compound, system, method, remark, "binding energy of one atom to the rest of the adsorbed cluster, relative to an isolated adatom (positive if bound) [eV]"
Rh_3 cluster on the clean α-MoO3(010) surface, "lowest-energy structure found, unreacted with the surface", rev-vdW-DF2, the same calculation in r2SCAN+rVV10 missed its lab check; an atom lies within the surface, 0.50